Simulation summary

Crystal	Space group	Method	Result
La6AsS5	C2/m	r²SCAN+rVV10	plasma energy ħω_p 4.76 eV; root-mean-square Fermi velocity 6.76 ×10⁵ m/s; ρ$_{0λ}$ product 15.2 ×10⁻¹⁶ Ω m²; minimum plasma frequency 4.67 eV; maximum Drude plasma frequency 4.84 eV; resistivity × MFP along the best axis 14.8 ×10⁻¹⁶ Ω m²
Ag5 Au6 In1	Immm	r²SCAN	plasma energy ħω_p 7.86 eV; root-mean-square Fermi velocity 12.4 ×10⁵ m/s; ρ$_{0λ}$ product 10.1 ×10⁻¹⁶ Ω m²; minimum plasma frequency 7.62 eV; maximum Drude plasma frequency 8.03 eV; resistivity × MFP along the best axis 9.75 ×10⁻¹⁶ Ω m²
Fe1 Mn1 Zr1	Imma	r²SCAN	plasma energy ħω_p 3.27 eV; root-mean-square Fermi velocity 2.85 ×10⁵ m/s; ρ$_{0λ}$ product 14.8 ×10⁻¹⁶ Ω m²; minimum plasma frequency 3.13 eV; maximum Drude plasma frequency 3.34 eV; resistivity × MFP along the best axis 14.0 ×10⁻¹⁶ Ω m²
LiEuGdS3	C2/m	r²SCAN	plasma energy ħω_p 0.61 eV; root-mean-square Fermi velocity 1.21 ×10⁵ m/s; ρ$_{0λ}$ product 326 ×10⁻¹⁶ Ω m²; minimum plasma frequency 0.07 eV; maximum Drude plasma frequency 0.75 eV; resistivity × MFP along the best axis 185 ×10⁻¹⁶ Ω m²
Cr4 Cu1 Ge1 S8	F$\bar{4}$3m	r²SCAN	plasma energy ħω_p 1.14 eV; root-mean-square Fermi velocity 2.89 ×10⁵ m/s; ρ$_{0λ}$ product 113 ×10⁻¹⁶ Ω m²; degree of transport spin polarisation -38 %
B4 Ca1 Pt6	P$\bar{3}$m1	r²SCAN	plasma energy ħω_p 4.29 eV; root-mean-square Fermi velocity 6.23 ×10⁵ m/s; ρ$_{0λ}$ product 17.6 ×10⁻¹⁶ Ω m²; minimum plasma frequency 3.96 eV; maximum Drude plasma frequency 4.45 eV; resistivity × MFP along the best axis 17.0 ×10⁻¹⁶ Ω m²
Au2 Ba1 Ni3	P6/mmm	r²SCAN	plasma energy ħω_p 3.85 eV; root-mean-square Fermi velocity 3.80 ×10⁵ m/s; ρ$_{0λ}$ product 16.5 ×10⁻¹⁶ Ω m²; minimum plasma frequency 3.18 eV; maximum Drude plasma frequency 4.93 eV; resistivity × MFP along the best axis 11.1 ×10⁻¹⁶ Ω m²
CaLaAuGa	F-43m	r²SCAN	plasma energy ħω_p 4.81 eV; root-mean-square Fermi velocity 5.66 ×10⁵ m/s; ρ$_{0λ}$ product 13.4 ×10⁻¹⁶ Ω m²